First-principles data

We ran LDA on r2SCAN geometries on the double Shockley-type stacking fault (DSSF) with Zhdanov notation (5,1) on (0001) in SiC (carborundum) in P6$_3$mc (6H polytype, Zhdanov numbers counted towards the Si face) and found that its electron potential-energy step across the fault, towards the cation face is -0.004 eV. We ran HSE06 on r2SCAN geometries on the (111) ESF in InP (indium(III) phosphide) in F$\bar{4}$3m and found that its electron potential-energy step across the fault, towards the cation face is 0.038 eV.